First-principles data

## ScTaO<sub>4</sub> in No. 119, [001] axis strained uniaxially by -1.5%
DFT (r2SCAN) results
energy relative to the unstrained cell: 1.423 meV/atom
uniaxial stress, positive in tension: -2.079 GPa

## AlN in No. 216, ε<sub>biax</sub> = -1% in the (001) plane
DFT (PBEsol) results
energy relative to the unstrained cell: 1.867 meV/atom
mean in-plane stress, positive in tension: -2.847 GPa

## beta-MnB, ε<sub>biax</sub> = +1% in the (100) plane
PET-OMat-S (machine-learned potential) results
energy relative to the unstrained cell: 2.769 meV/atom
mean in-plane stress, positive in tension: 5.362 GPa

## Cs<sub>2</sub>P<sub>2</sub>SO<sub>5</sub> in No. 44, ε<sub>biax</sub> = -1% in the (001) plane
PET-OMat-S (machine-learned potential) results
energy relative to the unstrained cell: 0.443 meV/atom
mean in-plane stress, positive in tension: -0.288 GPa

## Y4AsP2Se in P2/m, -0.75% biaxial strain in the (001) plane
PET-OMat-S (machine-learned potential) results
energy relative to the unstrained cell: 1.181 meV/atom
mean in-plane stress, positive in tension: -1.080 GPa

## O1-NiO<sub>2</sub>, uniaxial ε_[1-100] = +1.5%, ε<sub>⊥</sub> = 0
rev-vdW-DF2 results
energy relative to the unstrained cell: 2.065 meV/atom
uniaxial stress, positive in tension: 4.966 GPa

## AlBN<sub>2</sub> in No. 26, ε<sub>biax</sub> = -1.2% in the (100) plane
DFT (PBEsol) results
energy relative to the unstrained cell: 4.988 meV/atom
mean in-plane stress, positive in tension: -8.240 GPa

## CaGe<sub>4</sub>O<sub>9</sub> in No. 5, +1% biaxial strain parallel to (010), zero out-of-plane strain
rigid-ion Morse (force field) results
energy relative to the unstrained cell: 2.376 meV/atom
mean in-plane stress, positive in tension: 2.912 GPa

## LaTaO<sub>4</sub> in No. 88, +3.6% biaxial strain parallel to (001), zero out-of-plane strain
DFT (r2SCAN) results
energy relative to the unstrained cell: 32.40 meV/atom
mean in-plane stress, positive in tension: 9.157 GPa

## Sr3V2O8 in R-3m, -1.2% biaxial strain in the (0001) plane
DFT (r2SCAN) results
energy relative to the unstrained cell: 1.813 meV/atom
mean in-plane stress, positive in tension: -1.757 GPa

## Ca<sub>2</sub>SnF<sub>8</sub> in No. 12, [010]–[001] shear strain: +1.5%
MACE-MPA-0 (machine-learned potential) results
energy relative to the unstrained cell: 0.160 meV/atom
shear stress: 0.232 GPa

## thortveitite-type Sc<sub>2</sub>Ge<sub>2</sub>O<sub>7</sub> in No. 12, ε<sub>biax</sub> = +3% in the (100) plane
rigid-ion Morse (force field) results
energy relative to the unstrained cell: 17.76 meV/atom
mean in-plane stress, positive in tension: 7.322 GPa

## R-Nb2O5 in C2/m, +2% uniaxial strain along [010], other dimensions held
DFT (LDA) results
energy relative to the unstrained cell: 5.160 meV/atom
uniaxial stress, positive in tension: 6.241 GPa

## ordered YInSe<sub>2.5</sub>S<sub>0.5</sub> in No. 8, [001] axis strained uniaxially by -4.5%
PET-OMat-S+D3(BJ) (machine-learned potential) results
energy relative to the unstrained cell: 8.479 meV/atom
uniaxial stress, positive in tension: -1.985 GPa

## Te in No. 152, [0001] axis strained uniaxially by -1%
PBEsol+D3(BJ) results
remark: doubtful: it relaxed to a cell whose proportions differ from the given one's by over 8%
energy relative to the unstrained cell: 0.557 meV/atom
uniaxial stress, positive in tension: -0.567 GPa

## GaBNAs in No. 187, ε<sub>biax</sub> = -1% in the (0001) plane
r2SCAN+D3(BJ) results
energy relative to the unstrained cell: 5.936 meV/atom
mean in-plane stress, positive in tension: -5.819 GPa